* Ru (P63/mmc), adsorbed Br* on the (0001) facet, unreconstructed vicinal (01-19), alternating A/B steps, avg. terrace width 10.5 Å, Br site: hcp at close-packed A step (square microfacet), coordination: 2 Ru (edge) + 1 Ru (terrace), step coverage: 1 Br/8.1 Å: r2SCAN+rVV10 on rescaled PBEsol geometries (remark: not checked against measurements) energy relative to its best terrace site -0.06 eV